Computed values

TS3 of OH⁻ attack on the Si-Si bond of the silicon cluster model SiH2(SiH3)-SiH3 in aqueous solution, 2 further explicit waters, etchant at 1 mol/L, associative path; at this point: H transfer | B3LYP-D4/C-PCM | Si–Si_LG distance (LG: leaving group) 4.063 angstrom | absolute value of the imaginary frequency 1037 cm-1
transition state for the gas-phase ligand-exchange reaction RuCl4 + Si2H6 → RuHCl3 + SiH3SiH2Cl, singlet path | ωB97X-V | absolute value of the imaginary frequency 237 cm-1 | r_Ru–Si (extra reactant–reactant bond) 3.03 angstrom | Ru-Si Mayer bond order (extra bond between the reactants) 0.17 | Hirshfeld partial charge summed over the first reactant's atoms -0.08 e
zirconium(IV) silicate (space group I4_1/amd, no. 141), H interstitial, net spin 0 μB at charge +1 and 1 μB at charge 0 | HSE06 + one-dimensional multiphonon theory (remark: one charge is never the lowest (negative U); from an extrapolated curve; near or past the s-wave limit, so it only shows fast capture; such values missed their lab check badly, and real capture can be far faster) | electron capture cross section by direct multiphonon emission at 300 K for the defect in charge state +1 6.4e-14 cm² | electron capture cross section by direct multiphonon emission at 150 K for the defect in charge state +1 1.4e-13 cm² | electron capture cross section by direct multiphonon emission at 450 K for the defect in charge state +1 3.9e-14 cm² | C_n (300 K, direct multiphonon capture, defect charge q = +1 before capture) 3.6e-07 cm³/s | apparent activation energy for thermally activated electron capture, from σ_n(T) near 300 K, capture at charge +1 -0.03 eV
Ru substituting for W at the (114)[1-10] symmetric tilt grain boundary in C11b WSi2, one solute atom per 0.82 nm² | DFT-PBEsol (remark: not checked against measurements) | lowest segregation energy, referenced to a substitutional site in bulk WSi2 (negative values favour segregation) -1.25 eV
single niobium atom on the (111) face of nickel | transition-state theory on r2SCAN+rVV10 with RPBE's prefactor (remark: this method missed its lab check on barriers) | single-path hopping rate in the most favourable direction at 25 °C 1.8e+10 s⁻¹ | single-path hopping rate in the most favourable direction at 100 °C 4.9e+10 s⁻¹
monoclinic ZrO2 (space group P21/c), La on Zr's site next to a vacancy of O, in its lowest form at each charge | DFT-r2SCAN (remark: the supercell may bias an open shell's anisotropy; not checked against measurements) | slope of the defect formation energy versus biaxial strain in the (001) plane (tensile positive) for charge state 0 -129 meV/% | dE_f/dε (uniaxial stress ∥ [100], tensile ε > 0, q = 0) -35 meV/%
carborundum (space group P6_3mc, no. 186), Sc_Si at an a-type edge threading dislocation, 4H polytype, Burgers vector 1/3⟨11-20⟩, line along [0001], glide plane (1-100), lowest core structure found, one defect per 10.1 Å of line | dielectric-dependent r2SCAN hybrid on r2SCAN geometries (remark: the same calculation in r2SCAN missed its lab check in Si; may not be converged with the cell's size; a better reconstructed core would probably bind less) | segregation energy to the dislocation for charge state -1, sign chosen so that positive means attraction 4.10 eV
Ir(111) covered by a quarter monolayer of fcc-hollow O in a (2×2) structure, band of the skeletal bend at CH bonded to two C and Ru (mixed with the antisymmetric Ru-C stretch of CH bonded to two C and Ru; the 3rd highest in wavenumber of 3 such; 2 modes per cell) at the reacting site after the step Ru(EtCp)2 → C14H17Ru* + H* (Ru(EtCp)2 dissociates at a C-H bond of an ethyl's CH3), 1.0 nm² cell | r2SCAN+rVV10 (remark: not checked against measurements; the product may have lower forms) | IR intensity per cell with the field normal to the surface 0.1 km/mol
initially clean Mo(110) surface with S at a coverage of 3.6 × 10¹⁴ cm⁻², recoil ejection of Mo from the surface, kick along the outward normal to the Mo atom, which has 10 Mo-Mo and 1 Mo-S bonds to the surface and lies 1.68 Å below the highest atom, 0.84 nm² cell at 0 K | r2SCAN molecular dynamics (remark: this method missed its lab check on differences between elements' cohesive energies; it probably has to squeeze past another atom) | critical recoil energy 7.69 eV | threshold recoil energy divided by the unrelaxed removal energy 1.03
SiH3Cl adsorbed on Ni/Si-terminated NiSi(111) precovered with 1.9 Me-amd per nm², 1.54 nm² cell, Me-amd: N,N'-dimethylacetamidinate | RPBE//rev-vdW-DF2 (remark: the same calculation in rev-vdW-DF2 missed its lab check on clean surfaces; an adsorbed state may be short-lived; the search may have missed a lower arrangement of the layer) | adsorption energy E_ads (negative = bound) -0.03 eV
polar Pca2₁ phase of Hf0.5Zr0.5O2 with 12.5 cat.% Ti, (001) film at 0% biaxial strain, one quasi-random Hf14Zr14Ti4O64 cell, uniform polarization reversal with oxygen crossing the cation planes, through Pbcm | DFT (LDA) (remark: not checked against measurements) | energy barrier to polarisation reversal, ΔE_b 118.7 meV per formula unit | energy offset of the reversed-polarization state from the starting state, without dopant migration 0.3 meV per formula unit | spontaneous polarisation along c, taken as half the switched charge 67.3 μC cm⁻²
β-Si3N4(0001) covered with NH2 (6.0 nm⁻²) and NH (6.0 nm⁻²), band of the C-C stretch of CH3 bonded to C (mixed with the rock of CH3 bonded to C; the 2nd highest in wavenumber of 3 such; 2 modes per cell) at the reacting site after the step N-H* + Mo(NtBu)2(NMe2)2 → N-Mo(NtBu)2(NMe2)* + HNMe2, 1.5 nm² cell | rev-vdW-DF2 (remark: the product may have lower forms) | mean length of the bonds involved in the stretch 1.540 angstrom